DFT results

CH3F adsorbed on Si-terminated MnP-type RhSi(011) (axes b < a < c)
functional: rev-vdW-DF2
ΔZPE_ads: 0.02 eV
q_Bader(ads): -0.03 e
work function change upon adsorption at one adsorbate per 1.58 nm²: -0.35 eV
highest harmonic wavenumber of the adsorbate: 3072 cm-1

ScBr3 adsorbate on the Al/Sc-terminated Al3Sc(111) facet
functional: rev-vdW-DF2
ΔZPE_ads: 0.02 eV
q_Bader(ads): -0.54 e
work function change upon adsorption at one adsorbate per 1.16 nm²: 0.32 eV
highest harmonic wavenumber of the adsorbate: 237 cm-1

SiCl3N(CH3)2 on Si-terminated Mo5Si3(110)
functional: rev-vdW-DF2
ΔZPE_ads: 0.02 eV
q_Bader(ads): -0.02 e
work function change upon adsorption at one adsorbate per 1.01 nm²: -0.25 eV
highest harmonic wavenumber of the adsorbate: 3031 cm-1

HI adsorbate on the Al/Ni-terminated NiAl(110) facet
functional: rev-vdW-DF2
remark: some starts fell apart, so it may be short-lived
ΔZPE_ads: -0.04 eV
q_Bader(ads): -0.19 e
work function change upon adsorption at one adsorbate per 0.94 nm²: 0.39 eV
highest harmonic wavenumber of the adsorbate: 1174 cm-1

atomic I adsorbed on Ni-terminated δ-Ni2Si(100) (axes b < a < c)
functional: rev-vdW-DF2
ΔZPE_ads: 0.02 eV
q_Bader(ads): -0.22 e
work function change upon adsorption at one adsorbate per 1.05 nm²: 0.09 eV
highest harmonic wavenumber of the adsorbate: 113 cm-1

AlCpCl2 adsorbed on Al-terminated Al3Ta(110)
functional: rev-vdW-DF2
ΔZPE_ads: -0.01 eV
q_Bader(ads): -1.12 e
work function change upon adsorption at one adsorbate per 1.4 nm²: -0.08 eV
highest harmonic wavenumber of the adsorbate: 3131 cm-1

HCl adsorbate on the Al/Ir-terminated IrAl(110) facet
functional: rev-vdW-DF2
ΔZPE_ads: 0.01 eV
q_Bader(ads): -0.11 e
work function change upon adsorption at one adsorbate per 1.02 nm²: 0.48 eV
highest harmonic wavenumber of the adsorbate: 2196 cm-1

cyclo[C(CH3)(SiH3)CHCHCHCH] adsorbed on Si-terminated PtSi(011) (axes b < a < c)
functional: rev-vdW-DF2
ΔZPE_ads: 0.02 eV
q_Bader(ads): -1.02 e
work function change upon adsorption at one adsorbate per 1.58 nm²: -0.47 eV
highest harmonic wavenumber of the adsorbate: 3107 cm-1

HCHO on Si-terminated CoSi2(111)
functional: rev-vdW-DF2
ΔZPE_ads: 0.1 eV
q_Bader(ads): -1.29 e
work function change upon adsorption at one adsorbate per 1.12 nm²: -0.33 eV
highest harmonic wavenumber of the adsorbate: 3006 cm-1

SiClI3 adsorbate on the Ni/Si-terminated NiSi(111) facet
functional: rev-vdW-DF2
ΔZPE_ads: 0.01 eV
q_Bader(ads): 0.03 e
work function change upon adsorption at one adsorbate per 1.16 nm²: -0.32 eV
highest harmonic wavenumber of the adsorbate: 535 cm-1

SiF3N(CH3)2 adsorbed on Co/Si-terminated CoSi(100)
functional: rev-vdW-DF2
ΔZPE_ads: 0.04 eV
q_Bader(ads): 0.00 e
work function change upon adsorption at one adsorbate per 1.17 nm²: -0.48 eV
highest harmonic wavenumber of the adsorbate: 3033 cm-1

CHCCHO* on Co(0001)
functional: rev-vdW-DF2
ΔZPE_ads: 0.03 eV
q_Bader(ads): -1.14 e
work function change upon adsorption at one adsorbate per 0.85 nm²: -0.50 eV
highest harmonic wavenumber of the adsorbate: 3030 cm-1

MoBr4* on Si-terminated t-MoSi2(112)
functional: rev-vdW-DF2
ΔZPE_ads: 0.01 eV
q_Bader(ads): -1.05 e
work function change upon adsorption at one adsorbate per 1.24 nm²: 0.33 eV
highest harmonic wavenumber of the adsorbate: 236 cm-1

BHCl2* on W(110)
functional: rev-vdW-DF2
ΔZPE_ads: 0.01 eV
q_Bader(ads): -0.82 e
work function change upon adsorption at one adsorbate per 1.14 nm²: -0.24 eV
highest harmonic wavenumber of the adsorbate: 1919 cm-1

SiH3F adsorbed on Si-terminated NiSi2(111)
functional: rev-vdW-DF2
ΔZPE_ads: 0.02 eV
q_Bader(ads): -0.04 e
work function change upon adsorption at one adsorbate per 1.15 nm²: 0.37 eV
highest harmonic wavenumber of the adsorbate: 2164 cm-1

SiH2Br2 on the Si-terminated (111) surface of C54-phase TiSi2
functional: rev-vdW-DF2
remark: some starts fell apart, so it may be short-lived
ΔZPE_ads: -0.05 eV
q_Bader(ads): -0.73 e
work function change upon adsorption at one adsorbate per 1.36 nm²: 0.54 eV
highest harmonic wavenumber of the adsorbate: 2072 cm-1

C2H4* on Si-terminated IrSi(011) (setting with b < a < c)
functional: rev-vdW-DF2
ΔZPE_ads: 0.06 eV
q_Bader(ads): -0.71 e
work function change upon adsorption at one adsorbate per 1.57 nm²: -0.16 eV
highest harmonic wavenumber of the adsorbate: 3009 cm-1

Al(Me-amd)(CH3)2 adsorbed on Ni(111), Me-amd: N,N'-dimethylacetamidinate
functional: rev-vdW-DF2
ΔZPE_ads: 0.04 eV
q_Bader(ads): 0.17 e
work function change upon adsorption at one adsorbate per 0.85 nm²: -1.35 eV
highest harmonic wavenumber of the adsorbate: 3082 cm-1

N2H4* on Ir(111)
functional: rev-vdW-DF2
ΔZPE_ads: 0.09 eV
q_Bader(ads): 0.30 e
work function change upon adsorption at one adsorbate per 1.03 nm²: -1.64 eV
highest harmonic wavenumber of the adsorbate: 3375 cm-1

C2H4 adsorbed on Rh(211)
functional: rev-vdW-DF2
ΔZPE_ads: 0.03 eV
q_Bader(ads): -0.10 e
work function change upon adsorption at one adsorbate per 1.07 nm²: -0.39 eV
highest harmonic wavenumber of the adsorbate: 3093 cm-1

Hf(CH3)2Cp2 adsorbed on Hf/N-terminated HfN(100)
functional: rev-vdW-DF2
remark: the program warned about an electronic state
ΔZPE_ads: 0 eV
q_Bader(ads): -0.24 e
work function change upon adsorption at one adsorbate per 1.54 nm²: -0.50 eV
highest harmonic wavenumber of the adsorbate: 3153 cm-1

atomic Cl on Mo(111)
functional: rev-vdW-DF2
ΔZPE_ads: 0.02 eV
q_Bader(ads): -0.63 e
work function change upon adsorption at one adsorbate per 1.2 nm²: 0.05 eV
highest harmonic wavenumber of the adsorbate: 237 cm-1

c-[CH(CH2CH3)CH2CH2CH2CH2] adsorbed on RuAl(100) with Al termination
functional: rev-vdW-DF2
ΔZPE_ads: -0.03 eV
q_Bader(ads): -0.14 e
work function change upon adsorption at one adsorbate per 1.07 nm²: -0.29 eV
highest harmonic wavenumber of the adsorbate: 3005 cm-1

Ru(EtCp)2 adsorbed on Ru(0001)
functional: rev-vdW-DF2
ΔZPE_ads: -0.08 eV
q_Bader(ads): 0.02 e
work function change upon adsorption at one adsorbate per 1.59 nm²: -1.31 eV
highest harmonic wavenumber of the adsorbate: 3149 cm-1